Within HSEsol, the (010) facet of TaNi4Ga in C2/m, no. 12 (15.5 Å slab) is found to have a calculated VBM–CBM gap of 0.0 eV.